## monoclinic ordered Ba0.5Sr0.5SnSe2 in #3
r2SCAN+rVV10 results
ΔH_f: -1.37 eV per atom

## rhombohedral CsZr3N4 in #166
r2SCAN+rVV10, with faces that a learned potential relaxed and DFT didn't results
E_form of a 5 nm particle from MLFF-relaxed slabs not re-relaxed in DFT: -1.519 eV per atom

## hexagonal Na3Mg2NbO6 in #182
r²SCAN results
V/N: 10.9 A^3/atom

## ErTmAu2 in P21/m
r²SCAN results
ΔH_f: -0.99 eV per atom

## cubic Co3Pt in #221
r²SCAN results
ρ: 12.65 g/cm³
energy relative to the most stable decomposition products: 33 meV/atom
crystal binding energy relative to isolated atoms: 5.05 eV per atom
density of states at the Fermi level: 0.61 per eV per atom

## VAs2 in C2/m
r²SCAN results
ρ: 6.95 g/cm³
energy relative to the most stable decomposition products: 7 meV/atom
crystal binding energy relative to isolated atoms: 3.90 eV per atom
density of states at the Fermi level: 0.13 per eV per atom

## rock salt BaO, He at an interstitial site
r²SCAN results
He binding energy (one added atom): -0.87 eV
volume occupied by a single inserted He atom: 5.8 Å³
net cell magnetic moment change ΔM for one added He atom: 0.00 μ_B

## SnGeClF3 in P213
HSE results
calculated energy band gap: 4.77 eV

## hexagonal La3CuSiS7 in #173, P on the S site
the study of a defect (r2SCAN, against HSE06's band edges) results
energy of formation of the defect with the Fermi energy at the gap centre, in the growth limit that favours it: 1.24 eV
acceptor-related photoluminescence band maximum ħω_max: 1.25 eV
defect capture barrier E_b (classical): 0.70 eV

## rhombohedral Ca3PbTi4O12 in #148
r²SCAN results
bulk modulus B: 54 GPa

## orthorhombic GaSbO4 in #30
r2SCAN+rVV10 results
ρ: 6.73 g/cm³
energy relative to the most stable decomposition products: 20 meV/atom
crystal binding energy relative to isolated atoms: 4.72 eV per atom
expt.: GaSbO4 (tetragonal, P42/mnm): density 6.57 g/cm³

## Sc4Cu3Ag in Im-3m
r²SCAN results
net magnetization: 0.00 μB per atom